First-principles data

[PBE0-D3(BJ)//ωB97X-D3(BJ)] the gas-phase dissociative ionization e⁻ + BMeI2 → BI2⁺ + CH3 + 2 e⁻ (remark: not checked against measurements): thermochemical onset at 0 K = 11.16 eV